H-covered Ge(001)-2×1, reaction SiHCl3(g) + H* → SiHCl2* + HCl(g) (exchange with a surface group; the two bonds swap partners) at a surface Ge atom, 2.56 nm² cell
functional: transition-state theory on ωB97M-V//r2SCAN+rVV10 with a CCSD(T) cluster correction
remark: not checked against measurements
decadic logarithm of the rate per available site in 1/s, from the gas phase over the barrier, at 1 Torr and 300 °C: -12.4
decadic logarithm of the rate per available site in 1/s, from the gas phase over the barrier, at 1 Torr and 400 °C: -10.2
decadic logarithm of the rate per available site in 1/s, from the gas phase over the barrier, at 1 Torr and 500 °C: -8.6
log₁₀ of the first-order rate constant for reaction from the adsorbed state, in s⁻¹, at 300 °C: -4.4
log₁₀ of the first-order rate constant for reaction from the adsorbed state, in s⁻¹, at 400 °C: -1.8
log₁₀ of the first-order rate constant for reaction from the adsorbed state, in s⁻¹, at 500 °C: 0.1

α-cristobalite SiO2(101) with 4.9 single silanols per nm², reaction In-O-H* + InMe3 → In-O-InMe2* + CH4 (next cycle's ligand exchange; following O-H* + InMe3 → O-InMe2* + CH4 and then O-InMe2* + H2O → O-InMe(OH)* + CH4 and then O-InMe(OH)* + H2O → O-In(OH)2* + CH4; the grafted In is bonded to one O and one OH of the surface), 1.63 nm² cell
functional: transition-state theory on RPBE//r2SCAN+rVV10
remark: r2SCAN+rVV10 missed its lab check on barriers; the reference surface relaxed to a lower form; the starting fragment isn't quite the equation's
decadic logarithm of the rate of passage over the barrier (s⁻¹ per empty site) starting from gas at 1 Torr and 100 °C: -14.1
decadic logarithm of the rate of passage over the barrier (s⁻¹ per empty site) starting from gas at 1 Torr and 200 °C: -11.3
decadic logarithm of the rate of passage over the barrier (s⁻¹ per empty site) starting from gas at 1 Torr and 300 °C: -9.5
decadic logarithm of the rate of passage over the barrier (s⁻¹ per empty site) starting from gas at 1 Torr and 400 °C: -8.1

H/Si(001)-(2×1) with rebonded SB-type steps, reaction Ge2H6(g) + H* → GeH3* + GeH4(g) (exchange with a surface group; the molecule's Ge atom gives one of its own H atoms to the leaving group, and takes the surface's) at a surface Si atom that is rebonded to a step, cell cross-section 4.73 nm² parallel to the surface
functional: transition-state theory on ωB97M-V//r2SCAN+rVV10 with a CCSD(T) cluster correction
remark: not checked against measurements
decadic logarithm of the rate per available site in 1/s, from the gas phase over the barrier, at 1 Torr and 400 °C: -6.1
decadic logarithm of the rate per available site in 1/s, from the gas phase over the barrier, at 1 Torr and 600 °C: -3.9
decadic logarithm of the rate per available site in 1/s, from the gas phase over the barrier, at 1 Torr and 800 °C: -2.4
decadic logarithm of the rate per available site in 1/s, from the gas phase over the barrier, at 1 Torr and 1000 °C: -1.4
log₁₀ of the first-order rate constant for reaction from the adsorbed state, in s⁻¹, at 400 °C: 0.9
log₁₀ of the first-order rate constant for reaction from the adsorbed state, in s⁻¹, at 600 °C: 3.8

β-Si3N4(0001) with 6.0 NH2 and 6.0 NH per nm², reaction N-H* + BMe3 → N-BMe2* + CH4 (first ligand exchange), 1.50 nm² cell
functional: transition-state theory on HSE06-D3(BJ)//r2SCAN+rVV10
remark: r2SCAN+rVV10 missed its lab check on barriers
decadic logarithm of the rate of passage over the barrier (s⁻¹ per empty site) starting from gas at 1 Torr and 100 °C: -8.7
decadic logarithm of the rate of passage over the barrier (s⁻¹ per empty site) starting from gas at 1 Torr and 200 °C: -7.0
decadic logarithm of the rate of passage over the barrier (s⁻¹ per empty site) starting from gas at 1 Torr and 300 °C: -5.9
decadic logarithm of the rate of passage over the barrier (s⁻¹ per empty site) starting from gas at 1 Torr and 400 °C: -5.1
log10 of the first-order rate constant in s⁻¹ for barrier crossing from the adsorbed state at 100 °C: -6.4
log10 of the first-order rate constant in s⁻¹ for barrier crossing from the adsorbed state at 200 °C: -2.2